Computed values

r2SCAN shifted to the HSE06 gap predicts that orthorhombic Ca9B2C4Cl8 [Cmcm] has a refractive index for 589 nm light polarised parallel to the a-axis of 2.09, a refractive index along the b axis at 589 nm of 2.07 and a RI at 589 nm (along c) of 2.59.
r2SCAN predicts that orthorhombic Ga4In2Ca [Cmcm] has a volume of 22 Å^3/atom.
r2SCAN+rVV10 shifted to the HSE06 gap gives tetragonal Ba4KSb3O [I4/mcm] a calculated blueshift of the absorption onset from the bandgap of 0.36 eV, an E_onset (direct absorption, α = 10/μm) of 2.40 eV, a direct absorption coefficient at 589 nm of 2.0 per μm and an ideal solar conversion efficiency of a 0.5 micron thick PV cell without phonon-assisted absorption of 21.0 %.
r2SCAN+U predicts that orthorhombic V5O9B [Cmc21] has a dNN(B–O) of 1.35 angstrom and a dNN(V–O) of 1.84 angstrom.